r²SCAN+rVV10 run on Ag2In2Se3S (space group C2) finished: lowest formation energy of an AB + BA antisite defect pair = 1.05 eV
r2SCAN run on LiNbWO6 (space group #146) finished: magnetization M = 0.00 μ_B/atom
optB86b-vdW run on La4Te2I3 (space group #164) finished: density = 6.07 g/cm^3, energy above the lowest-energy combination of other phases = 34 meV/atom, total density of states (TDOS) at EF = 0.72 per eV per atom
DD-r²SCANH with spin-orbit coupling run on ordered In0.5Ga0.5N (space group #26) finished: bandgap difference (lowest direct − fundamental, DD-r2SCANH) = 0.00 eV